DFT results

With r2SCAN with HSE06 band edges, we obtain for a beryllium antisite on the zinc site in cubic BeZn3Se4 (P-43m) (at the allowed chemical potentials that minimize its formation energy) an E_form (EF at midgap) of 0.08 eV.